Calculated properties

TaSiC<sub>2</sub> (Pmn2<sub>1</sub>, orthorhombic) | DFT-PBEsol | softest optical mode frequency at q = 0 (negative if unstable): 108.5 1/cm | λ<sub>ep</sub>: 0.548 | conduction-electron mean free path at 300 K: 3.124 nm
Y<sub>3</sub>Ga<sub>2</sub>InN<sub>6</sub> (C2/m, monoclinic) | TM (remark: doubtful: the gap is so narrow that the bands may be inverted) | electron band mass: 0.09 m_e
Ti<sub>2</sub>InC MAX phase, ε_[0001] = -2.25%, uniaxial | DFT-r2SCAN | softest optical mode frequency at q = 0 (negative if unstable): 71.93 1/cm
NbO (Pm-3m) | optB88-vdW (remark: without LO-TO splitting) | highest optical phonon frequency at Γ: 450 1/cm
MgThI<sub>2</sub>Br<sub>4</sub> (C2/m, monoclinic) | SevenNet-l3i5+D3(BJ) (machine-learned potential) | highest Γ-point phonon frequency of the simulation cell: 254.0 1/cm | energy of mixing ΔE<sub>mix</sub> (reference states: MgThI<sub>6</sub> and MgThBr<sub>6</sub>, both in space group P-31m): 7.138 meV/atom
CdAlGaSe<sub>3</sub>Te (P1, triclinic), (100) biaxial strain, ε = +1.5% | DFT-r2SCAN | atomic volume: 28.4 A^3/atom
PdTl<sub>2</sub>Cl<sub>6</sub> (Fm-3m, cubic) | SevenNet-l3i5 (machine-learned potential) (remark: without LO-TO splitting) | highest optical phonon frequency at Γ: 296 1/cm
CaCo<sub>2</sub>Ge<sub>2</sub> (I4/mmm, tetragonal) | DFT-PBEsol (remark: without LO-TO splitting) | highest optical phonon frequency at Γ: 308 1/cm
CdHgZn<sub>2</sub>Te<sub>3</sub>Se (Cm, monoclinic) | PBE0 | arithmetic mean of the Voigt and Reuss shear moduli: 19.59 GPa | Hill Young's modulus E<sub>H</sub>: 51.54 GPa | highest Γ-point phonon frequency of the simulation cell: 181.0 1/cm | energy of mixing ΔE<sub>mix</sub> (reference states: CdHgZn<sub>2</sub>Se<sub>4</sub> and CdHgZn<sub>2</sub>Te<sub>4</sub>, both in space group P-42m): 12.60 meV/atom | ν (Hill average): 0.316 | longitudinal sound speed in the polycrystalline material: 3.429 km s⁻¹
CdPbF6 (R-3), -1.5% biaxial strain in the (0001) plane | DD-RSH-CAM | calculated E<sub>g</sub> (direct): 7.520 eV
Ga<sub>4</sub>AsPSb<sub>2</sub> (I-4, tetragonal) | SCAN (remark: doubtful: it includes the strain energy of another functional's geometry) | ΔH<sub>f</sub>: -0.26 eV per atom
ordered Ga<sub>0.875</sub>Al<sub>0.125</sub>P (R3m, rhombohedral) | DFT-PBEsol | atomic volume: 20.2 A^3/atom